Calculated properties

## LuVO3 [R-3]
r²SCAN results
magnetic moment: 0.40 μB per atom

## LiMn2S3 [Cmc21, orthorhombic]
r²SCAN results
remark: the magnetic order is undecided
magnetic moment: 0.00 μB per atom

## Na2EuTa2O7 [I4/mmm, tetragonal]
r²SCAN results
magnetic moment: 0.00 μB per atom

## CsAsF4 (cesium tetrafluoroarsenite) [P21, monoclinic]
r²SCAN results
magnetic moment: 0.00 μB per atom

## NiReF6 [I4/m, tetragonal]
r²SCAN+U results
magnetic moment: 0.00 μB per atom

## antifluorite dimagnesium silicide
PBE results
magnetic moment: 0.00 μB per atom

## MnVS2 [R-3m]
r²SCAN results
magnetic moment: 0.00 μB per atom

## hexagonal trirubidium antimonide [P63/mmc, hexagonal]
r²SCAN+rVV10 results
magnetic moment: 0.00 μB per atom

## Ca3BN3 [P4/mmm, tetragonal]
r²SCANh results
magnetic moment: 0.00 μB per atom

## Ce2Si7 [Cmmm]
r²SCAN results
magnetic moment: 0.00 μB per atom

## Pm4N2Se3 [C2/m, monoclinic]
r²SCAN+rVV10 results
remark: 4f moments left out
magnetic moment: 0.00 μB per atom

## NaInCr4Te8 [F-43m]
r²SCAN results
magnetic moment: 0.86 μB per atom

## VTcF6 [Fm-3m, cubic]
r²SCAN+U results
magnetic moment: 0.00 μB per atom

## Rb2Fe(SO4)F2 [P-1, triclinic]
r²SCAN+U results
magnetic moment: 0.00 μB per atom

## K2PtTe2 [Immm, orthorhombic]
HSE06 results
magnetic moment: 0.00 μB per atom

## Au4AlSn5 [P3m1, trigonal]
r²SCAN results
magnetic moment: 0.00 μB per atom